At the HSE06 ΔSCF on r2SCAN+rVV10 geometries level, an O atom (in C2H2F3O2; bonded to H and C) of reacted CF3COOH (turned into C2H2F3O2 (with H from the slab, on Si)) on Si0.5Ge0.5(100)-(2×1) with the dangling bond of every dimer atom saturated by one H (0.82 nm⁻² coverage) (remark: not checked against measurements; one random arrangement of the alloy; other products may be lower) shows a ΔEB(O 1s) referenced to gas-phase CF3COOH (O bonded to H and C) of -3.36 eV.
According to r2SCAN ΔSCF, an O atom (neighbours Ga at 1.80 Å (which has 4 O), Zn at 1.92 Å (4 O), In at 2.09 Å (6 O)) in amorphous InGaZnO4 (cooled at 3 K/ps) (defect-free, quenched sample 2) (remark: not checked against measurements; a learned potential made the glass) has an O 1s chemical shift in binding energy, referenced to the average of all O sites in the defect-free film of -0.12 eV.
At the r2SCAN ΔSCF level, the aluminum-vacancy pair (Al_Zn–V_Zn) in wurtzite ZnO (charge -1, atom: O with 1 Al at 1.73 Å and 2 Zn at 1.93 to 1.94 Å, 1.7 Å from the defect) (remark: such values missed their lab check) shows an O 1s core-level shift relative to the perfect crystal of -0.61 eV, an O 1s initial-state CLS vs. defect-free bulk of -1.08 eV and a final-state relaxation contribution to the O 1s BE shift from the perfect-lattice value of 0.47 eV.
According to r2SCAN ΔSCF, an O atom (neighbours Ga at 1.82 Å (which has 4 O), In at 2.07 Å (5 O), In at 2.17 Å (5 O)) in amorphous In-Ga-Zn-O (In:Ga:Zn = 2:1:1) (sample 5, generated by quenching, no defect introduced) (remark: not checked against measurements; a learned potential made the glass) has an O 1s chemical shift in binding energy, referenced to the average of all O sites in the defect-free film of 0.08 eV.
According to r2SCAN ΔSCF on HSE06 geometries, an O atom (bonded to 2 Si at 1.60 Å with an angle of 148°; 3.4 Å from the defect's centre; 6.6 Å into the amorphous SiO2 from the interface) at a Si dangling bond (backed by three O) (charge 0; spin moment 1 μB; 3.3 Å into the amorphous SiO2 from the interface) in a stack of SiO2 on Si(001) (model 4) (remark: atoms' shifts narrowly missed their lab check; one small model of the interface; the mean of any spin-split line) has an O 1s BE shift vs. the same atom without the defect of 0.00 eV.
According to HSE06 ΔSCF on r2SCAN geometries, the aluminum-vacancy pair (Al_Ga–V_Ga) in beta-Ga2O3 (space group C2/m) (charge -3, on the Ga site with 4 O at 1.84 to 1.87 Å, atom: O with 3 Ga at 1.89 to 1.94 Å, 2.0 Å from the defect) (remark: such values missed their lab check) has an O 1s BE shift referenced to the same crystallographic site in the pristine host of -2.19 eV and an O 1s binding energy minus its site-averaged value in the defect-free lattice of -2.09 eV.
At the PBEsol ΔSCF on r2SCAN+rVV10 geometries level, an O atom (in a molecule with no bond to the surface; bonded to C and Si; one of 2 alike) of intact adsorbed (3-aminopropyl)triethoxysilane on amorphous SiO2 with a surface OH density of 4.1 nm⁻² (0.69 nm⁻² coverage) (remark: not checked against measurements; one small patch, and a learned potential made the glass; the surface is metastable, as it has a lower form) shows a core-level O 1s binding-energy shift (relative to O bonded to C and Si in gaseous APTES) of 0.42 eV.
According to r2SCAN ΔSCF, a tin-on-zirconium substitution in monoclinic ZrO2 (space group P21/c) (charge 0, atom: O with 1 Sn at 2.10 Å and 3 Zr at 2.20 to 2.33 Å, 2.1 Å from the defect) (remark: such values missed their lab check) has an O 1s BE shift referenced to the same crystallographic site in the pristine host of 0.12 eV, an O 1s binding energy minus its site-averaged value in the defect-free lattice of 0.34 eV, an initial-state O 1s binding-energy shift with respect to the corresponding site in the pristine crystal of 0.20 eV and a final-state contribution to the O 1s core-level shift relative to the same site in the perfect crystal of -0.08 eV.
At the r2SCAN ΔSCF on r2SCAN+rVV10 geometries level, an O atom (in C2H5O2; bonded to H and C) of reacted acetic acid (turned into C2H5O2 (with H from the slab, on Si)) on H–Si(110) (one Si–H bond per top-layer atom) (0.80 nm⁻² coverage) (remark: not checked against measurements; other products may be lower) shows a ΔEB(O 1s) referenced to gas-phase AcOH (O bonded to H and C) of -2.54 eV, an initial-state part of the O 1s shift (relative to O bonded to H and C in gaseous AcOH) of -0.76 eV and a final-state (screening) part of the O 1s shift (relative to O bonded to H and C in gaseous AcOH) of -1.78 eV.
At the r2SCAN ΔSCF on r2SCAN+rVV10 geometries level, a surface O atom (bonded to 6 La; 3.2 Å below the surface's top heavy atom; one of 2 alike) of hydroxylated hexagonal La2O3(0001) (10.0 OH/nm²) (remark: its lab check passed, but had no case like this; one of several forms of this termination; the surface is metastable, as it has a lower form; the substrate's O line converged slowly; a little less sure, as it converged slowly) shows a XPS chemical shift of O 1s from the substrate component of -0.26 eV and an O 1s final-state shift vs. the substrate line of -0.09 eV.
At the HSE06 ΔSCF on r2SCAN geometries level, an O atom (neighbours Zn at 1.90 Å (which has 3 O), Ga at 2.02 Å (5 O), Ga at 2.13 Å (5 O), In at 2.19 Å (6 O); 3.63 Å from the defect) at interstitial H (charge -1; as H on metal; nearest metals Ga at 1.6 Å, Ga at 2.4 Å, Zn at 2.4 Å, Ga at 2.8 Å and Zn at 2.9 Å) in amorphous In-Ga-Zn-O (In:Ga:Zn = 1:3:2) (remark: not checked against measurements; a learned potential made the glass; usually not the lowest form at this charge; includes a lasting rearrangement of the glass; without the cell's charged background, about 0.2 eV higher per unit of positive charge) shows an O 1s chemical shift in binding energy, referenced to the average of all O sites in the defect-free film of 0.05 eV.
According to r2SCAN ΔSCF, a hydroxyl's O at interstitial H (charge -1; with two electrons trapped on metals) in amorphous In-Ga-Zn-O (In:Ga:Zn = 4:1:1) (remark: a learned potential made the glass; without the cell's charged background, about 0.2 eV higher per unit of positive charge; some sites may ionize in a larger cell; some sites aren't minima in HSE06; some sites include a lasting rearrangement of the glass; most sites are probably less stable than at charge +1) has a site-averaged oxygen 1s core-electron binding energy shift (ΔCEBE) for the 3 sites bonded to 1 indium and 1 gallium atoms, relative to the oxygen mean in the defect-free film of 1.46 eV.